Rh$_{3}$V$_{2}$Mg [P4/mmm] was studied in r²SCAN, where its plasma frequency equals 4.13 eV, its rms Fermi velocity equals 3.73 ×10⁵ m/s, its resistivity times mean free path equals 11.7 ×10⁻¹⁶ Ω m², its lowest plasma frequency equals 3.65 eV, its highest plasma frequency equals 4.35 eV and its resistivity times mean free path along best axis equals 10.4 ×10⁻¹⁶ Ω m².

Within r²SCAN, Zn$_{11}$PdLa [C2/m] is found to have an electrons per atom (filled shells, Zn 3d) of 10 and a band centre from the Fermi level (filled shells, Zn 3d) of -7.56 eV.

Within r2SCAN+rVV10, ZnGeF$_{4}$ [P-1] is found to have an elastic constant (C45) of -4.7 GPa, an elastic constant (C46) of -0.8 GPa and an elastic constant (C56) of -0.8 GPa.

Within r²SCAN, Sn$_{2}$Sr$_{3}$S$_{7}$ [Pbam] is found to have a field gradient Vzz (Sn) of -7.02 ×10²¹ V/m² and a field gradient's asymmetry (Sn) of 0.79.

Within r²SCAN, Co$_{2}$Mg$_{3}$P$_{2}$ [Cmcm] is found to have a unscreened plasma energy of free electrons of 4.08 eV, a least unscreened plasma energy over polarisations of 1.86 eV, a lowest plasmon of 18.17 eV, a sunlight absorbed by an opaque piece of 47 %, a daylight through a 10 nm film of 37 % and a width of hyperbolic range of 0.55 eV.

Within r2SCAN+U, DyCrO3 [Pnma] is found to have a largest spin moment within a sphere without 4f moments of 2.37 μB, a mean spin splitting in the top 1 eV of filled states of 0.021 eV, a mean spin splitting in the bottom 1 eV of empty states of 0.014 eV and a best other order less best altermagnet of 3.3 meV per magnetic atom.

Within r²SCAN, InNi$_{2}$Ho$_{4}$Ge$_{4}$ [C2/m] is found to have a unscreened plasma energy of free electrons of 2.56 eV, a least unscreened plasma energy over polarisations of 2.15 eV, a lowest plasmon of 15.40 eV, a sunlight absorbed by an opaque piece of 49 %, a daylight through a 10 nm film of 23 % and a width of hyperbolic range of 0.00 eV.

CuYBaTe$_{2}$S [Cmcm] was studied in r2SCAN+rVV10 shifted to the HSE06 gap, where its refractive index at long wavelengths equals 2.74, its electronic permittivity equals 7.50, its refractive index at 589 nm equals 3.08, its birefringence at long wavelengths equals 0.052, its birefringence at 589 nm equals 0.190 and its onset of direct absorption at 1 per μm equals 1.88 eV.